Simulation summary

[HSE06 on r2SCAN geometries] amorphous In-Zn oxide (In:Zn = 1:1), In atom (bonded to 6 O; 3.80 Å from the defect) at an O vacancy (charge +2; the missing O was bonded to 3 In and 1 Zn; nearest metals Zn at 2.1 Å, In at 2.2 Å, In at 2.5 Å, In at 2.7 Å and Zn at 3.4 Å) (remark: such values missed their lab check, which had only other elements; a learned potential made the glass): ¹¹⁵In C_Q = 200 MHz
[harmonic transition-state theory on RPBE//rev-vdW-DF2] *RhCl(CO)2 + *AlH2 → *Rh(CO)2 + *AlH2Cl on the mixed Al/Rh-terminated RhAl(110) surface (remark: the saddle is only one stage's, and another may be higher; DFT didn't follow the whole path; the saddle is mainly another motion than the bond's breaking): log10 of the site-normalized forward rate constant in s⁻¹ at unit coverages, 200 °C = 11.6, log10 of the site-normalized forward rate constant in s⁻¹ at unit coverages, 300 °C = 11.9, log10 of the site-normalized forward rate constant in s⁻¹ at unit coverages, 400 °C = 12.1, log10 kb (s⁻¹ per site, unit coverages) at 300 °C = -2.8
[LAK on r2SCAN geometries] amorphous 10:1:1 indium-gallium-zinc oxide, Ga atom (neighbours O at 1.81, 1.85 and 1.91 Å; nearest metal In at 3.09 Å; 2.0 Å from the defect) with the most spin in its sphere at an O vacancy (charge +1; the missing O was bonded to 2 In and 1 Ga; nearest metals Ga at 2.0 Å, In at 2.3 Å, In at 2.7 Å, Zn at 3.6 Å and Ga at 3.8 Å) (remark: not checked against measurements; a learned potential made the glass; the isotropic part lacks core polarization; this form is never the stable one in HSE06): Ga-69 isotropic HFCC = 1780 MHz, gallium-69 principal hyperfine value of least magnitude = 1714 MHz, intermediate-magnitude principal value of the ⁶⁹Ga hyperfine tensor = 1716 MHz, largest-magnitude principal value of the ⁶⁹Ga hyperfine tensor = 1908 MHz
[optB88-vdW on rev-vdW-DF2 geometries] bare (0001)-oriented cobalt surface, ordered monolayer of the phosphonic acid C11H25O4P (R-PO(OH)2 → RPO3H* + ½ H2, R = 11-hydroxyundecyl), surface density 3.81 molecules per nm², 1 in each cell (remark: not checked against measurements): reaction energy per molecule relative to the uncoated surface and gas-phase molecules (negative = favorable) = -3.09 eV
[PBEsol on r2SCAN geometries] cubic Cu [Fm-3m, #225], slip by 1/6[11-2] on the (111) plane, εzz = −3% (z ∥ plane normal), enthalpy at the corresponding fixed σzz (remark: not checked against measurements): unstable stacking fault energy γ_usf with relaxation only normal to the slip plane = 248 mJ/m², γ-surface energy at the full slip vector, atoms relaxed only perpendicular to the slip plane = 58.6 mJ/m²
[PBEsol on r2SCAN geometries] orthorhombic ZrSi2 [Cmcm, #63], slip on (001) with slip vector [100], glide-plane interlayer distance 1.83 Å, c the shortest and b the longest cell axis (remark: not checked against measurements): unstable stacking fault energy γ_usf with relaxation only normal to the slip plane = 2057 mJ/m²
[DFT-r2SCAN] Si-substituted wurtzite GaN (cation-site fraction 6.25%) with compensating cation vacancies (cation-site fraction 2.08%), fully relaxed Ga44Si3N48 supercell, one special quasi-random structure (remark: not checked against measurements): a-axis length = 3.168 Å, c lattice parameter = 5.164 Å
[DFT-PBEsol] Pca2₁ ZrO2 with 6.25% Ga on cation sites, compensated by vacancies on 1.56% of O sites, single-domain (001) epitaxial film at -1% in-plane biaxial strain, single Zr30Ga2O63 SQS, 1 ∥ long axis, 3 ∥ polarization defined relative to the fluorite phase (remark: not checked against measurements): piezoelectric tensor component e33 = -0.76 C/m², piezoelectric tensor component e31 = -0.29 C/m², piezoelectric tensor component e32 = -1.80 C/m², piezoelectric tensor component e15 = -0.04 C/m², piezoelectric tensor component e24 = 1.09 C/m²
[LAK] LiIrSn4 [I4/mcm], r2SCAN structure: Fermi velocity averaged over the Fermi surface = 6.28 ×10⁵ m/s
[PBE0-D3(BJ)/SMD//B3LYP-D4] aqueous oxidation of the Ge-Ge bond of GeH(GeH3)(SiH3)-GeH3 (a cluster model of SiGe) by peracetic acid, oxidation in a single elementary step, 1 molar etchant, 3 more waters included explicitly (remark: this method missed its lab check): ΔG of the reactant complex vs. separated reactants (25 °C) = 21.0 kJ/mol, Gibbs energy of the transition state relative to the separated reactants (2 Ge-O bonds form, Ge-Ge breaks and O-O breaks, 25 °C) = 133.3 kJ/mol, relative Gibbs energy of the post-reaction complex (25 °C, separated reactants as zero) = -306.2 kJ/mol
[PBE0-D3(BJ)//ωB97X-D3(BJ)] gas-phase dissociative ionization e⁻ + BF3(thf) → BF3 + THF⁺ + 2 e⁻, thf: tetrahydrofuran (remark: not checked against measurements): 0 K thermochemical threshold energy = 9.72 eV
[DFT-r2SCAN] 4H-SiC, V_C defect, 4H polytype, -2 charge state, C site with 4 Si neighbors at 1.89 Å (remark: the vacancy's electrons may be shared out unevenly): net atomic charge from Bader analysis for one Si atom 1.2 Å from the center of the defect = 1.74 e, net atomic charge from Bader analysis for one Si atom 1.8 Å from the center of the defect = 1.67 e, 2-atom average of the Si net atomic charge (Bader) at 1.9 Å from the defect center = 1.64 e, mean Bader charge on the 4 C atoms in the lower-valued of 2 groups at 3.0 Å from the defect centre = -2.68 e, 2-atom average QTAIM charge for the higher-valued of 2 kinds of C site 3.0 Å from the defect centre = -2.63 e, 5-atom average of the C net atomic charge (Bader) at 3.2 Å from the defect center = -2.75 e
[RPBE//r2SCAN+rVV10] TiN(111), with a full layer of NH in the places of the next N, etch step *Ti + *NH2 + HF(g) → *Ti-F + NH3(g) (HF turning NH2 into NH3; once the site has reacted with 1 HF), 0.93 nm² cell (remark: not checked against measurements; a better way to the gas may need less): effective activation energy Ea,eff (largest uphill climb from any state to a later one, desorption included) = 0.37 eV
[RPBE//rev-vdW-DF2] cyclo[CCCH2CH2CCHCHCH2] surface species on rhodium (211) (remark: the same calculation in rev-vdW-DF2 missed its lab check): E_form using CH4 gas and H2 gas as references = 10.26 eV
[DFT-HSE06] c-Si, nearest-neighbor H_i–C_i pair, total magnetic moment 0 μB for q = +1 and 1 μB for q = 0 (remark: such values missed their lab check): emission FWHM at 0 K for hole capture in charge state 0 = 0.15 eV
[LC-ωPBE-D3(BJ)/SMD//B3LYP-D4] the aqueous oxidation of the Ge-H bond of GeF3-H by HO2⁻, 3 further explicit waters, etchant at 1 mol/L, multistep oxidation (remark: this method missed its lab check; the change with temperature is unreliable; ωB97M-V's barriers for Ge and SiGe are far above those from measured etch rates): log10 of the reaction rate per bond in 1/s from the Eyring equation at 80 °C with 1 M etchant = -7.2